We ran r2SCAN on In₂AlGaP₂As₂ (P2, #3) and found that its B0 is 72 GPa.
When the Zn_Al defect in β-Mn-type Mo₃Al₂C (substitution level 1/16) is calculated with r2SCAN+rVV10 (remark: doubtful: the cells may differ in a second way, such as a distortion that only some of them made, so their differences needn't come from the stated change), the DOS near EF (about ±0.4 eV) is 0.592 states/eV per atom.
When a neutral Te vacancy in Ga2Se2Te (Cc) (40-atom cell, from the pure elements) is calculated with PET-OMat-S (machine-learned potential), the E_form is 2.14 eV.
We ran PET-OMAD-S (machine-learned potential) on the strontium magnesium sulfide SrMg₅S₆ (C2/m, #12) and found that its Hill shear modulus is 45.06 GPa, its VRH Young's modulus is 110.9 GPa, its maximum zone-centre vibrational frequency of the computational cell is 352.0 cm-1, its Poisson's ratio from the Hill-averaged bulk and shear moduli is 0.230, its polycrystalline longitudinal elastic wave velocity vl is 6.614 km s⁻¹ and its transverse sound velocity vt of the polycrystalline aggregate is 3.915 km s⁻¹.